triclinic SnHg2Cl6 (P-1) by r2SCAN => volume per atom 27 Å³ per atom
monoclinic TaTiYO6 (P2_1/c) by r2SCAN => volume per atom 12 Å³ per atom
orthorhombic AlKSi (Cmcm) by r2SCAN => volume per atom 29 Å³ per atom
tetragonal CuTiH (P4/mmm) by r2SCAN => volume per atom 10 Å³ per atom
Ba2SrO3 (I4/mmm) by r2SCAN+rVV10 => volume per atom 20 Å³ per atom
CsAuS (Cmcm) by HSE06 => volume per atom 35 Å³ per atom
orthorhombic TiBeO3 (Cmcm) by HSE06 => volume per atom 9 Å³ per atom
trigonal Cu2CaNaSb2 (P-3m1) by r2SCAN => volume per atom 24 Å³ per atom